Calculated properties

HISS gives Y3PdNiCuSi3 (P-6) ((0001) biaxial strain, ε = +2.4%) a theoretical electronic band gap of 0.00 eV.

SevenNet-0 (machine-learned potential) predicts that Rb2CaF2I2 (I4/mmm) has a mean atomic volume of 31.6 Å³/atom.